{"compound": "Cl_Si in CsCl-type RuSi(110) (Ru/Si termination, site depth 4.2 Å)", "method": "rev-vdW-DF2", "Cl z-coordinate relative to the top atoms of the clean slab (positive towards vacuum) [angstrom]": -4.13, "shift of Cl from its lattice site [angstrom]": 0.08, "Cl–Ru nearest-neighbour distance [angstrom]": 2.46, "Cl–Si nearest-neighbour distance [angstrom]": 2.96, "atoms-in-molecules (AIM) charge of chlorine [e]": -0.43, "maximum displacement of the host atoms [angstrom]": 0.08}
{"compound": "wurtzite GaN", "space_group": "P63mc", "system": "interstitial O, charge -1, spin 1/2, about Cs symmetry, nucleus: Ga with 5 N at 1.97 to 2.27 Å, 2.27 Å from the atom with the most spin", "method": "r²SCAN on HSE06 geometries", "remark": "this charge is never the stable one", "C_Q(⁶⁹Ga) [MHz]": 11.2, "atomic spin population (Voronoi partitioning) [electrons]": 0.006}
{"compound": "hydroxylated α-Al2O3(0001) with a bridging OH density of 15.3 nm⁻²", "system": "band of the C-C stretch of CH bonded to two C (the higher in wavenumber of 2 such; one mode per cell) at the reacting site after the step O-H* + Hf(MeCp)2Me(OMe) → O-Hf(MeCp)2(OMe)* + CH4, 1.4 nm² cell", "method": "r²SCAN+rVV10", "remark": "the product may have lower forms", "average interatomic distance in the bonds that stretch [angstrom]": 1.383, "longitudinal Cartesian force constant between the bonded atoms [eV/Å²]": 34.1, "fraction of the band's vibrational character from the assigned motion [%]": 49}
{"compound": "amorphous Ga-Zn oxide (Ga:Zn = 1:1)", "system": "Zn atom (bonded to 5 O at 1.99 to 2.27 Å), defect-free, quenched sample 1", "method": "r²SCAN with semicore states", "remark": "such values missed their lab check; a learned potential made the glass", "⁶⁷Zn quadrupolar coupling constant C_Q [MHz]": 20.0}